Computed values

PBEsol + harmonic transition-state theory on rescaled r2SCAN geometries and vibrations run on tetragonal Ta (#136), B hopping between interstitial positions, direction of minimum diffusion coefficient: [001] (remark: the same calculation in r2SCAN missed its lab check on diffusivities) finished: log10 of the diffusivity in m²/s (100 °C) = -21.1, log10 of the diffusivity in m²/s (400 °C) = -14.4, log10 of the diffusivity in m²/s (800 °C) = -11.3, activation energy of diffusion (Arrhenius slope at 400 °C) = 1.11 eV, log10 of the diffusion prefactor D0 in m²/s (400 °C) = -6.1
DFT-HSE06 run on Al7BN8 (Cm), interstitial Fe, an ordered alloy (remark: a lower state may be missing; less sure for a partly filled d or f shell; the host's gap may be too narrow; this method missed its lab check) finished: transition level above valence band (+3/+2) = 0.91 eV, transition level below conduction band (+3/+2) = 4.13 eV, transition level above valence band (+2/+1) = 1.72 eV, transition level below conduction band (+2/+1) = 3.32 eV, transition level above valence band (+1/0) = 2.99 eV, transition level below conduction band (+1/0) = 2.05 eV
DFT-r2SCAN run on amorphous InGaZnO4 of low density (5.24 g/cm³), O atom (bonded to 2 Ga and 1 Zn; 2.50 Å from the defect) at an O vacancy with one H 3.1 Å away (charge -1; as H on metal; the missing O was bonded to 1 In, 2 Ga and 1 Zn; the metals nearest to the vacant site are Zn at 1.6 Å, In at 2.0 Å, Ga at 2.3 Å, In at 3.2 Å and Ga at 3.4 Å) (remark: such values missed their lab check; a learned potential made the glass; it may ionize in a larger cell; metals trap two of the electrons, and in HSE06 such forms are almost never as stable as charge +1) finished: quadrupole coupling C_Q of ¹⁷O = 5.97 MHz, field-gradient asymmetry η = 0.69
DFT-r2SCAN run on non-crystalline Ga-Zn oxide of metal composition Ga:Zn = 5:1, O atom (bonded to 3 Ga; 2.50 Å from the defect) at interstitial H (charge -1; as H on metal; nearest metals Ga at 1.6 Å, Ga at 2.3 Å, Ga at 2.6 Å, Ga at 3.0 Å and Ga at 3.2 Å) (remark: not checked against measurements; a learned potential made the glass; usually not the lowest form at this charge; without the cell's charged background, about 0.2 eV higher per unit of positive charge; with the core hole its sign may differ) finished: initial-state O 1s binding-energy shift (relative to its element's mean in the defect-free film) = 0.18 eV, initial-state O 1s binding-energy shift (relative to the same atom without the defect) = -0.06 eV
ωB97M-V//r2SCAN+rVV10 run on CaF2(111) facet, reaction CaI* + F* → Ca vacancy + CaFI(g) at a top Ca atom (originally bonded to 7 F), periodic surface cell, 1.52 nm² in area (remark: not checked against measurements) finished: desorption energy of the etch product = 6.44 eV
TASK on r2SCAN geometries run on Be-doped AlAs (F-43m, 6.25% of Al sites substituted, 1.4×10²¹ cm⁻³), regularly spaced neutral dopants, constrained to the pristine r2SCAN cell, no SO coupling (remark: not checked against measurements) finished: band velocity relative to the undoped band's (corrected for the array's band folding, at the Fermi surface) = 1.01, spectral weight kept by the unfolded band (at the Fermi surface) = 92 %, share of the band on Be (at the Fermi surface) = 2.0 %, share of the band on the replaced atom before doping (at the Fermi surface) = 1.0 %
HISS run on N on O's site near the interface of amorphous Al2O3 on amorphous InGaZn4O7, 0.3 Å into the amorphous Al2O3 from interface 1, at a site bonded to 1 Al + 1 Ga + 2 Zn, Fermi level at the VBM of amorphous InGaZn4O7, against N2 molecules and O2 molecules (remark: one site in one model; not converged with the cell's size; not checked against measurements) finished: formation energy (charge +1) = 3.35 eV
RPBE//rev-vdW-DF2 run on the reaction CH3CH2I* → CH2CH2I* + H* on Mo(110) precovered with 2.3 (Cp) per nm², 1.75 nm² cell (remark: an adsorbed state may be short-lived; the saddle is mainly another motion than the bond's breaking; further bonds break past the saddle) finished: reverse activation barrier from the separately adsorbed products = 0.02 eV